Relaxed structures from a DFT study of a Si vacancy near the interface of SiO2 on Si0.75Ge0.25(001) strained to Si

They can include metastable forms and reference structures, such as a clean host or a free molecule. Learned potentials proposed many of the starting structures, and made any amorphous part.

A periodic cell (Ge20H6O69Si112, charge +2), relaxed in r2SCAN:
207
Lattice="10.8886 0 0 0 10.8886 0 0.5327 0.1803 30.2467" pbc="T T T"
O 2.823 8.225 0.142
O 8.346 2.726 0.251
Si 4.421 4.128 0.613
Si 1.661 7.133 0.555
Si 3.949 9.348 0.584
Si 1.281 1.303 0.678
Si 7.264 1.586 0.74
Si 7.454 7.391 0.715
Si 9.144 9.121 0.696
Si 9.459 3.806 0.809
Si 2.822 5.438 1.824
Si 2.833 0.063 1.944
Si 8.32 5.547 1.946
Si 0.097 8.232 1.944
Si 5.589 8.221 1.909
Si 5.692 2.785 2.048
Si 8.309 10.861 2.08
Si 0.072 2.64 2.16
Si 4.21 6.798 3.219
Si 4.222 1.417 3.292
Si 1.515 4.1 3.29
Si 9.708 6.827 3.338
Si 1.478 9.576 3.304
Si 7.007 4.17 3.368
Si 6.857 9.565 3.37
Si 9.628 1.302 3.478
Si 2.874 8.188 4.639
Si 2.882 2.776 4.688
Ge 0.146 5.433 4.734
Ge 5.538 5.472 4.725
Si 8.301 8.201 4.683
Ge 5.512 0.036 4.762
Si 8.316 2.771 4.764
Ge 0.128 10.835 4.824
Ge 1.533 1.404 6.114
Ge 6.931 1.416 6.142
Si 4.197 4.092 6.12
Si 9.675 4.074 6.143
Ge 1.538 6.845 6.1
Ge 6.956 6.854 6.113
Si 4.165 9.516 6.106
Si 9.61 9.486 6.158
Si 0.135 2.736 7.53
Si 5.544 2.763 7.528
Si 8.314 5.437 7.497
Si 2.87 5.456 7.522
Si 5.554 8.207 7.501
Si 10.999 8.157 7.511
Si 2.851 10.884 7.511
Si 8.285 10.893 7.529
Si 1.484 9.517 8.844
Si 4.187 1.384 8.853
Si 9.652 1.368 8.867
Si 1.522 4.068 8.868
Si 6.953 4.087 8.855
Si 4.221 6.836 8.862
Si 9.658 6.785 8.862
Si 6.913 9.539 8.88
Si 8.312 2.749 10.245
Si 2.858 8.201 10.222
Si 8.291 8.15 10.2
Si 2.877 2.737 10.264
Ge 5.574 5.44 10.255
Ge 11.012 5.396 10.271
Ge 5.513 10.91 10.27
Ge 10.995 10.861 10.261
Ge 1.558 6.787 11.626
Si 9.614 9.455 11.598
Ge 1.522 1.357 11.658
Ge 6.903 1.435 11.658
Si 9.659 4.031 11.679
Si 4.23 4.068 11.658
Ge 6.975 6.811 11.667
Si 4.139 9.555 11.666
Si 8.252 10.824 12.932
Si 10.967 8.093 12.963
Si 5.543 8.211 12.968
Si 11.013 2.676 13.061
Si 5.567 2.803 13.13
Si 2.943 5.446 13.05
Si 8.322 5.406 13.079
Si 2.804 10.873 13.133
Si 9.589 1.232 14.287
Si 1.541 4.073 14.334
Si 6.85 9.583 14.31
Si 4.202 1.4 14.447
Si 9.68 6.762 14.375
Si 4.295 6.879 14.39
Si 1.357 9.419 14.363
Si 6.971 4.149 14.53
Si 8.331 2.6 15.705
Si 2.791 8.136 15.694
Si 10.55 10.438 15.656
Si 3.033 2.958 15.834
Ge 11.047 5.397 15.82
Ge 5.896 5.884 15.914
Ge 5.56 10.888 15.893
O 0.505 0.377 16.786
Si 10.059 3.542 16.941
O 2.238 2.278 17.11
Si 4.241 4.62 17.053
Si 1.802 6.553 17.119
Si 3.945 9.581 17.09
Si 7.26 1.119 17.188
Si 8.929 9.331 17.196
Si 0.707 1.836 17.456
Ge 7.18 7.477 17.541
O 2.998 5.546 17.611
O 8.229 10.763 17.66
H 3.023 10.541 17.754
O 4.977 3.886 18.292
H 9.627 3.93 18.296
O 1.113 7.203 18.431
O 9.906 8.841 18.42
O 6.826 2.015 18.475
Si 5.368 8.611 18.646
O 0.478 1.585 19.01
Si 6.296 3.419 19.103
O 7.464 4.554 19.065
O 9.652 6.305 19.22
Si 10.635 7.605 19.198
Si 8.036 6.058 19.388
O 5.869 9.945 19.469
O 4.782 7.551 19.753
Si 10.92 1.306 20.519
O 5.807 3.167 20.602
O 9.304 1.171 20.72
O 11.052 8.124 20.662
O 7.781 6.345 20.97
Si 5.598 10.456 20.994
O 0.676 10.77 20.967
O 4.628 0.847 21.066
O 0.561 2.578 21.324
O 3.213 3.005 21.26
Si 4.564 7.683 21.369
Si 4.686 2.408 21.493
Si 10.915 9.431 21.612
O 7.014 10.898 21.607
O 3.049 7.238 21.702
Si 8.579 0.237 21.845
O 1.559 4.959 21.807
O 4.886 9.224 21.775
O 9.326 9.687 21.839
Si 1.799 3.348 21.995
O 5.555 6.718 22.189
Si 7.048 6.151 22.41
Si 2.369 6.093 22.624
O 7.025 4.593 22.864
O 5.208 2.611 23.012
O 0.765 9.169 23.013
O 8.776 0.942 23.278
O 3.554 5.287 23.382
O 1.765 2.816 23.512
O 7.741 7.017 23.59
Si 6.246 3.547 23.836
O 1.453 6.761 23.765
H 2.264 3.269 24.198
Si 0.696 8.108 24.222
O 10.067 7.724 24.536
Si 8.128 1.229 24.718
O 7.252 2.586 24.652
O 5.423 4.415 24.933
Si 4 5.168 24.918
Si 8.604 7.241 24.938
O 7.213 10.838 25.157
O 1.363 8.736 25.535
O 2.836 4.256 25.599
O 4.101 6.624 25.588
O 9.358 1.464 25.744
O 8.693 5.826 25.743
O 7.984 8.393 25.906
O 5.464 8.883 25.974
Si 6.92 9.589 26.148
H 2.886 10.675 26.132
O 0.779 2.751 26.401
Si 4.572 7.719 26.676
Si 2.185 9.512 26.682
Si 10.178 2.276 26.86
Si 2.064 3.609 26.857
O 9.359 3.635 27.224
Si 8.965 5.21 27.21
O 3.269 8.451 27.305
O 3.121 2.638 27.6
O 5.28 4.207 27.669
O 6.973 10.214 27.657
O 1.663 4.828 27.835
O 5.423 6.896 27.803
O 1.15 10.022 27.827
O 10.185 6.061 27.9
O 5.407 1.495 27.954
O 10.368 1.241 28.108
O 7.616 5.384 28.082
Si 4.582 2.854 28.241
Si 6.033 5.492 28.333
Si 6.177 0.271 28.689
Si 0.583 5.579 28.756
Si 11.027 10.814 28.792
O 9.91 9.775 29.378
O 1.365 6.796 29.489
H 7.702 7.34 29.53
O 5.11 10.241 29.507
O 7.229 0.961 29.703
O 4.436 3.128 29.843
O 10.927 4.515 29.845
H 2.34 2.401 29.913
O 5.782 5.397 29.949
O 0.899 0.369 30.156

A periodic cell (Ge20H6O69Si112, charge +2), relaxed in r2SCAN:
207
Lattice="10.8886 0 0 0 10.8886 0 0.5327 0.1803 30.2467" pbc="T T T"
O 2.829 8.2 0.173
O 8.341 2.711 0.261
Si 4.405 4.131 0.605
Si 1.667 7.106 0.596
Si 3.95 9.322 0.64
Si 1.292 1.276 0.698
Si 9.147 9.115 0.737
Si 7.253 1.572 0.753
Si 9.456 3.784 0.841
Si 7.459 7.381 0.758
Si 2.824 5.42 1.855
Si 2.834 0.048 1.98
Si 5.683 2.786 2.043
Si 8.329 5.531 1.977
Si 0.1 8.214 1.968
Si 5.593 8.204 1.959
Si 8.293 10.854 2.102
Si 0.06 2.603 2.181
Si 4.225 1.417 3.325
Si 1.512 4.071 3.322
Si 4.211 6.779 3.268
Si 1.476 9.562 3.346
Si 7.001 4.157 3.397
Si 9.707 6.818 3.382
Si 6.862 9.554 3.421
Si 9.615 1.285 3.521
Si 2.886 2.767 4.728
Si 2.877 8.181 4.668
Si 8.31 8.194 4.735
Ge 5.515 0.035 4.797
Si 8.313 2.764 4.791
Ge 0.149 5.418 4.766
Ge 5.541 5.454 4.761
Ge 0.126 10.827 4.853
Ge 1.541 6.841 6.14
Si 4.164 9.512 6.149
Ge 1.528 1.396 6.162
Ge 6.936 1.416 6.189
Si 4.202 4.085 6.176
Si 9.669 4.069 6.186
Ge 6.952 6.841 6.164
Si 9.622 9.487 6.216
Si 8.313 5.43 7.547
Si 5.55 8.206 7.545
Si 11.021 2.735 7.572
Si 5.557 2.762 7.577
Si 2.874 5.462 7.563
Si 0.133 8.162 7.56
Si 2.853 10.879 7.555
Si 8.297 10.899 7.572
Si 4.191 1.385 8.899
Si 9.653 1.379 8.938
Si 1.524 4.074 8.909
Si 6.961 4.079 8.934
Si 4.216 6.841 8.93
Si 9.659 6.799 8.9
Si 1.504 9.518 8.924
Si 6.92 9.543 8.917
Si 8.302 8.17 10.242
Si 2.888 2.75 10.303
Si 8.315 2.741 10.339
Ge 5.575 5.445 10.312
Ge 11.009 5.412 10.3
Si 2.88 8.209 10.329
Ge 5.526 10.912 10.308
Ge 11.011 10.875 10.321
Ge 1.543 1.384 11.715
Ge 6.886 1.405 11.75
Si 4.227 4.077 11.721
Si 9.677 4.069 11.739
Ge 1.534 6.78 11.697
Ge 6.98 6.835 11.709
Si 9.612 9.481 11.659
Si 4.191 9.585 11.761
Si 10.934 8.104 13.028
Si 8.228 10.782 13.04
Si 11.05 2.73 13.105
Si 2.916 5.431 13.117
Si 8.332 5.458 13.129
Si 5.614 8.236 13.074
Si 5.544 2.797 13.201
Si 2.856 10.93 13.199
Si 9.569 1.312 14.271
Si 4.273 6.889 14.404
Si 1.408 9.427 14.351
Si 1.56 4.074 14.478
Si 6.971 4.163 14.541
Si 9.618 6.845 14.485
Si 6.971 9.464 14.536
Si 4.209 1.441 14.612
Si 10.877 10.793 15.583
Si 8.375 2.689 15.735
Si 2.821 8.189 15.716
Ge 11.054 5.487 15.875
Ge 5.805 5.802 15.885
Ge 5.641 10.899 15.967
Si 3.056 3.006 16.064
O 1.073 1.016 16.181
Si 10.046 3.685 17.055
Si 3.941 9.655 17.116
Si 7.285 1.257 17.212
Si 4.201 4.714 17.2
Si 1.79 6.667 17.154
Si 0.787 2.05 17.39
Ge 6.967 7.333 17.437
O 2.306 2.593 17.557
O 2.979 5.684 17.71
Si 9.887 10.483 17.715
O 8.403 0.204 17.844
H 3.006 10.608 17.78
O 6.726 2.159 18.436
H 9.631 3.974 18.441
O 1.082 7.382 18.434
O 4.954 4.128 18.506
O 10.937 0.903 18.564
Si 5.335 8.627 18.628
O 10.008 9.156 18.61
O 7.52 4.611 19.133
Si 6.299 3.534 19.171
O 9.578 6.55 19.182
Si 10.641 7.771 19.249
Si 7.993 6.161 19.4
O 5.933 9.914 19.461
O 4.802 7.546 19.744
Si 10.908 1.175 20.281
O 0.812 2.562 20.424
O 9.36 1.202 20.736
O 5.903 3.162 20.67
O 11.07 8.142 20.756
O 0.74 10.766 20.908
O 7.761 6.41 20.998
Si 5.651 10.427 20.983
O 4.691 0.828 21.052
O 3.294 2.995 21.187
Si 4.56 7.668 21.357
Si 4.749 2.385 21.494
Si 1.761 3.329 21.548
O 1.569 4.95 21.489
O 3.028 7.246 21.646
O 7.076 10.866 21.578
Si 10.988 9.467 21.684
O 4.92 9.203 21.764
Si 8.607 0.291 21.895
O 9.421 9.784 21.937
O 5.504 6.666 22.188
Si 7.013 6.147 22.432
Si 2.291 6.05 22.461
O 1.254 2.681 22.936
O 7.012 4.583 22.875
O 5.201 2.577 23.03
O 0.866 9.223 23.065
O 8.707 1.068 23.286
O 3.406 5.224 23.287
O 1.27 6.681 23.533
O 7.662 7.014 23.628
H 1.576 2.996 23.786
Si 6.202 3.561 23.857
Si 0.667 8.041 24.169
O 9.998 7.787 24.404
O 7.182 2.62 24.728
Si 8.063 1.262 24.759
Si 3.867 5.159 24.834
O 5.317 4.456 24.868
Si 8.585 7.262 24.939
O 7.174 10.837 25.135
O 2.722 4.239 25.515
O 3.981 6.634 25.479
O 1.351 8.484 25.541
O 8.76 5.86 25.746
O 9.303 1.462 25.771
O 7.986 8.417 25.908
O 5.452 8.835 25.906
H 2.733 10.564 25.974
Si 6.881 9.583 26.139
O 0.752 2.707 26.333
Si 4.531 7.679 26.596
Si 2.116 9.409 26.635
Si 2.023 3.591 26.814
Si 10.162 2.265 26.873
O 9.379 3.647 27.221
Si 8.977 5.225 27.224
O 3.269 8.442 27.274
O 3.101 2.641 27.55
O 5.296 4.145 27.628
O 6.911 10.203 27.641
O 5.381 6.822 27.688
O 1.601 4.793 27.799
O 1.07 9.951 27.75
O 5.343 1.449 27.975
O 7.596 5.385 28.038
O 10.172 6.068 27.953
O 10.382 1.225 28.105
Si 4.551 2.832 28.233
Si 6.009 5.454 28.289
Si 6.149 0.25 28.717
Si 0.58 5.553 28.786
Si 11.033 10.783 28.784
O 9.913 9.781 29.413
O 1.401 6.748 29.508
H 7.696 7.321 29.575
O 5.121 10.207 29.557
O 7.224 0.963 29.69
O 4.402 3.142 29.824
O 10.929 4.484 29.866
O 5.743 5.394 29.9
H 2.348 2.42 29.976
O 0.995 0.333 30.087

A periodic cell (Ge20H6O69Si112, charge +2), relaxed in r2SCAN:
207
Lattice="10.8886 0 0 0 10.8886 0 0.5327 0.1803 30.2467" pbc="T T T"
O 2.815 8.212 0.143
O 8.335 2.716 0.252
Si 4.415 4.116 0.618
Si 1.653 7.121 0.56
Si 3.94 9.336 0.587
Si 1.275 1.294 0.682
Si 7.256 1.574 0.746
Si 7.448 7.381 0.72
Si 9.137 9.11 0.703
Si 9.448 3.795 0.813
Si 2.814 5.425 1.824
Si 2.825 0.051 1.944
Si 8.312 5.535 1.949
Si 0.09 8.219 1.947
Si 5.581 8.21 1.911
Si 5.685 2.773 2.051
Si 8.3 10.85 2.082
Si 0.06 2.627 2.163
Si 4.202 6.786 3.221
Si 4.214 1.405 3.296
Si 1.506 4.087 3.292
Si 9.699 6.814 3.344
Si 1.47 9.563 3.308
Si 7 4.158 3.374
Si 6.85 9.553 3.375
Si 9.619 1.289 3.485
Si 2.866 8.175 4.635
Si 2.874 2.764 4.686
Ge 0.137 5.418 4.734
Ge 5.529 5.459 4.724
Si 8.294 8.188 4.684
Si 8.308 2.758 4.765
Ge 0.121 10.821 4.823
Ge 5.503 10.911 4.762
Ge 1.523 1.395 6.115
Ge 6.922 1.404 6.145
Si 4.188 4.079 6.123
Si 9.666 4.06 6.147
Ge 1.531 6.832 6.1
Ge 6.946 6.842 6.116
Si 4.154 9.502 6.108
Si 9.602 9.473 6.163
Si 11.015 2.721 7.527
Si 5.537 2.751 7.525
Si 2.861 5.441 7.517
Si 8.304 5.426 7.494
Si 10.993 8.142 7.508
Si 5.543 8.195 7.498
Si 2.841 10.871 7.506
Si 8.275 10.877 7.524
Si 4.175 1.374 8.85
Si 1.471 9.509 8.845
Si 9.641 1.355 8.867
Si 1.51 4.057 8.868
Si 6.941 4.079 8.857
Si 4.208 6.822 8.862
Si 9.648 6.774 8.86
Si 6.902 9.527 8.877
Si 8.301 2.734 10.233
Si 8.281 8.14 10.192
Si 2.85 8.191 10.216
Si 2.866 2.725 10.258
Ge 5.563 5.431 10.253
Ge 10.997 5.384 10.263
Ge 10.98 10.844 10.258
Ge 5.503 10.898 10.263
Ge 6.886 1.429 11.65
Ge 1.545 6.774 11.618
Si 9.591 9.443 11.601
Ge 1.508 1.345 11.651
Si 9.648 4.016 11.671
Si 4.216 4.06 11.654
Ge 6.966 6.809 11.666
Si 4.124 9.552 11.661
Si 8.242 10.826 12.934
Si 11 2.662 13.048
Si 2.929 5.437 13.043
Si 10.966 8.098 12.958
Si 5.526 8.198 12.968
Si 5.553 2.794 13.121
Si 8.294 5.377 13.067
Si 2.791 10.862 13.125
Si 9.579 1.232 14.293
Si 1.537 4.049 14.316
Si 9.779 6.634 14.314
Si 6.731 9.681 14.271
Si 4.178 1.402 14.432
Si 4.274 6.87 14.39
Si 1.349 9.416 14.373
Si 6.949 4.135 14.534
Si 10.537 10.43 15.648
Si 8.309 2.589 15.703
Si 2.776 8.123 15.693
Si 3.013 2.942 15.823
Ge 11.065 5.344 15.841
Ge 5.871 5.863 15.902
Ge 5.502 10.913 15.921
O 0.45 0.334 16.834
Si 10.039 3.505 16.95
Si 4.225 4.596 17.049
O 2.211 2.234 17.077
Si 1.802 6.537 17.121
Si 3.91 9.565 17.105
Si 7.245 1.108 17.19
Si 8.902 9.308 17.169
Si 0.687 1.805 17.465
Ge 7.154 7.457 17.521
O 2.995 5.532 17.62
O 8.203 10.738 17.638
H 2.976 10.506 17.779
O 4.968 3.846 18.273
H 9.62 3.916 18.301
O 1.095 7.186 18.422
O 9.883 8.818 18.388
O 6.827 1.992 18.489
Si 5.355 8.598 18.643
O 0.5 1.599 19.029
O 7.448 4.541 19.047
Si 6.285 3.401 19.1
O 9.633 6.289 19.204
Si 10.614 7.591 19.181
Si 8.019 6.043 19.375
O 5.862 9.934 19.459
O 4.783 7.536 19.755
Si 10.918 1.299 20.529
O 5.791 3.169 20.598
O 11.03 8.115 20.642
O 9.3 1.161 20.715
O 7.76 6.33 20.955
Si 5.59 10.449 20.985
O 0.668 10.754 20.96
O 4.622 0.842 21.051
O 3.2 2.991 21.26
O 0.549 2.561 21.354
Si 4.559 7.674 21.371
Si 4.675 2.4 21.49
Si 10.901 9.417 21.602
O 7.006 10.891 21.596
O 3.045 7.223 21.701
Si 8.57 0.228 21.839
O 1.552 4.946 21.817
O 4.872 9.22 21.765
O 9.313 9.676 21.828
Si 1.793 3.335 22.01
O 5.555 6.722 22.2
Si 7.045 6.142 22.407
Si 2.366 6.081 22.629
O 7.014 4.584 22.859
O 5.203 2.599 23.008
O 0.752 9.149 22.998
O 8.768 0.925 23.274
O 3.552 5.277 23.386
O 1.774 2.803 23.526
O 7.762 7.003 23.575
Si 6.24 3.536 23.834
O 1.449 6.753 23.766
H 2.266 3.261 24.214
Si 0.695 8.102 24.222
O 7.25 2.575 24.644
O 10.07 7.722 24.554
Si 8.123 1.216 24.717
O 5.419 4.401 24.933
Si 3.998 5.157 24.924
Si 8.604 7.231 24.938
O 7.206 10.828 25.157
O 1.377 8.746 25.517
O 2.832 4.247 25.605
O 4.102 6.614 25.589
O 9.357 1.454 25.737
O 8.688 5.815 25.741
O 7.969 8.38 25.898
O 5.453 8.877 25.981
Si 6.911 9.58 26.151
H 2.893 10.674 26.156
O 0.774 2.742 26.404
Si 4.565 7.709 26.682
Si 2.183 9.507 26.686
Si 10.172 2.265 26.86
Si 2.059 3.598 26.864
O 9.349 3.622 27.219
Si 8.959 5.198 27.209
O 3.258 8.436 27.307
O 3.117 2.625 27.602
O 5.274 4.196 27.669
O 6.97 10.205 27.658
O 1.659 4.815 27.842
O 5.415 6.885 27.807
O 1.133 10.005 27.822
O 10.181 6.047 27.897
O 5.403 1.484 27.954
O 10.359 1.228 28.105
O 7.608 5.375 28.078
Si 4.578 2.842 28.244
Si 6.027 5.481 28.336
Si 6.17 0.258 28.693
Si 0.575 5.567 28.76
Si 11.018 10.803 28.793
O 9.902 9.767 29.384
O 1.355 6.785 29.493
H 7.698 7.329 29.535
O 5.101 10.227 29.506
O 7.22 0.947 29.708
O 4.434 3.115 29.845
O 10.915 4.504 29.847
H 2.334 2.4 29.925
O 5.778 5.384 29.952
O 0.901 0.361 30.149

A periodic cell (Ge20H6O69Si112), relaxed in r2SCAN:
207
Lattice="10.8886 0 0 0 10.8886 0 0.5327 0.1803 30.2467" pbc="T T T"
O 2.856 8.215 0.155
O 8.361 2.737 0.254
Si 4.437 4.153 0.627
Si 1.694 7.124 0.599
Si 3.97 9.339 0.643
Si 1.306 1.299 0.703
Si 7.282 1.591 0.759
Si 7.492 7.401 0.774
Si 9.182 9.129 0.759
Si 9.471 3.801 0.864
Si 2.855 5.444 1.854
Si 2.853 0.064 1.974
Si 5.721 2.806 2.047
Si 8.358 5.551 1.991
Si 0.141 8.23 1.971
Si 5.622 8.23 1.958
Si 8.332 10.883 2.1
Si 0.082 2.621 2.19
Si 4.256 1.435 3.318
Si 1.546 4.092 3.32
Si 4.246 6.802 3.276
Si 7.035 4.176 3.413
Si 9.752 6.836 3.383
Si 1.51 9.577 3.358
Si 6.902 9.583 3.416
Si 9.653 1.302 3.542
Si 2.93 2.792 4.714
Si 2.92 8.205 4.672
Si 8.362 8.229 4.715
Ge 5.558 0.062 4.788
Si 8.354 2.789 4.799
Ge 0.195 5.442 4.764
Ge 5.581 5.48 4.766
Ge 0.174 10.848 4.864
Ge 1.585 6.863 6.145
Ge 7.017 6.883 6.143
Si 4.217 9.538 6.148
Ge 1.594 1.42 6.16
Ge 6.974 1.441 6.195
Si 4.238 4.106 6.176
Si 9.719 4.097 6.187
Si 9.66 9.512 6.224
Si 0.189 2.749 7.547
Si 8.376 5.487 7.53
Si 5.625 8.241 7.524
Si 5.603 2.794 7.576
Si 2.919 5.478 7.56
Si 0.185 8.195 7.559
Si 2.937 10.92 7.559
Si 8.33 10.921 7.579
Si 4.274 1.418 8.94
Si 9.704 1.409 8.916
Si 1.561 4.081 8.9
Si 7.018 4.14 8.893
Si 9.71 6.848 8.916
Si 4.297 6.869 8.886
Si 1.572 9.559 8.901
Si 6.947 9.582 8.95
Si 2.927 2.769 10.304
Si 8.382 2.819 10.273
Ge 11.065 5.428 10.274
Ge 5.637 5.478 10.291
Si 8.344 8.223 10.264
Si 3 8.261 10.259
Ge 11.065 10.896 10.289
Ge 5.607 0.08 10.404
Ge 1.698 6.787 11.565
Ge 1.565 1.399 11.713
Si 4.297 4.095 11.696
Si 9.69 4.129 11.731
Ge 7.008 6.874 11.72
Si 9.701 9.513 11.667
Ge 7.08 1.505 11.767
Si 4.203 9.605 11.811
Si 11.096 8.028 12.85
Si 8.509 0.101 13.098
Si 11.103 2.809 13.059
Si 3.044 5.508 13.068
Si 8.328 5.465 13.137
Si 5.697 8.313 13.103
Si 5.6 2.805 13.161
Si 2.733 10.873 13.253
Si 1.66 4.123 14.358
Si 9.816 6.789 14.38
Si 4.286 7.011 14.441
Si 1.102 9.407 14.443
Si 7.19 9.62 14.426
Si 4.242 1.377 14.5
Si 9.803 1.515 14.53
Si 6.923 4.215 14.57
Si 9.396 8.906 15.268
O 10.77 0.931 15.79
Si 8.278 2.737 15.819
Ge 11.133 5.388 15.787
Si 2.675 8.197 15.757
Si 2.988 2.856 15.853
Ge 5.633 10.863 15.866
Ge 5.752 5.851 15.972
O 2.01 2.035 16.926
Si 9.997 3.724 17.033
Si 0.399 1.809 17.103
Si 4.138 4.536 17.14
Si 3.95 9.619 17.074
Si 7.246 1.088 17.212
Si 1.765 6.547 17.174
Si 8.667 9.148 17.433
O 2.935 5.518 17.71
Ge 6.981 7.338 17.705
H 3.104 10.653 17.735
O 8.174 10.7 17.711
O 4.937 3.868 18.394
H 9.742 4.105 18.43
O 11.004 1.028 18.512
O 6.778 1.952 18.52
O 0.994 7.17 18.469
O 9.75 8.802 18.612
Si 5.223 8.558 18.695
Si 6.26 3.345 19.163
O 7.445 4.458 19.193
O 9.553 6.259 19.342
Si 10.543 7.547 19.285
Si 7.939 5.991 19.487
O 5.793 9.865 19.526
O 4.569 7.554 19.821
Si 10.865 1.152 20.128
O 9.306 1.158 20.642
O 0.698 2.529 20.587
O 5.796 3.048 20.666
O 11.008 8.055 20.746
O 0.661 10.715 20.8
Si 5.577 10.386 21.046
O 4.569 0.751 21.15
O 7.684 6.308 21.067
O 3.204 2.962 21.234
Si 4.46 7.65 21.438
Si 4.642 2.321 21.527
Si 1.67 3.292 21.635
O 1.497 4.926 21.559
Si 10.92 9.437 21.589
O 7.015 10.876 21.574
Si 8.575 0.28 21.811
O 2.933 7.26 21.784
O 4.909 9.154 21.876
O 9.353 9.75 21.878
O 5.412 6.607 22.218
Si 2.199 6.026 22.531
Si 6.918 6.088 22.477
O 6.934 4.522 22.905
O 0.794 9.202 22.993
O 5.111 2.534 23.061
O 1.272 2.722 23.097
O 8.689 1.045 23.228
O 3.334 5.202 23.338
O 1.171 6.652 23.606
O 7.559 6.957 23.683
H 1.681 3.096 23.883
Si 6.133 3.494 23.875
Si 0.582 8.066 24.13
O 9.904 7.84 24.371
Si 8.069 1.226 24.706
O 7.133 2.55 24.72
O 5.272 4.401 24.901
Si 3.84 5.137 24.863
Si 8.537 7.244 24.941
O 7.211 10.785 25.116
O 3.986 6.617 25.494
O 1.267 8.541 25.501
O 2.698 4.226 25.559
O 9.306 1.476 25.719
O 8.796 5.848 25.738
O 5.42 8.858 25.929
H 2.722 10.567 25.939
O 7.934 8.36 25.957
Si 6.871 9.571 26.147
O 0.742 2.698 26.394
Si 4.503 7.687 26.601
Si 2.074 9.425 26.593
Si 10.13 2.257 26.863
Si 2.014 3.581 26.862
O 9.347 3.639 27.221
Si 8.978 5.224 27.222
O 3.209 8.435 27.233
O 3.105 2.64 27.592
O 5.284 4.172 27.642
O 6.918 10.226 27.635
O 5.35 6.849 27.712
O 1.056 9.987 27.724
O 1.613 4.799 27.833
O 5.367 1.476 27.983
O 7.584 5.42 28.01
O 10.174 6.055 27.965
O 10.31 1.206 28.091
Si 4.562 2.85 28.256
Si 6.003 5.482 28.296
Si 6.168 0.272 28.723
Si 0.586 5.567 28.809
Si 11.023 10.799 28.776
O 9.939 9.777 29.425
O 1.405 6.772 29.514
H 7.745 7.338 29.586
O 5.136 10.227 29.553
O 7.248 0.977 29.694
O 4.436 3.158 29.844
O 10.948 4.499 29.889
O 5.768 5.414 29.907
O 1.005 0.39 30.049
H 2.375 2.458 30.003
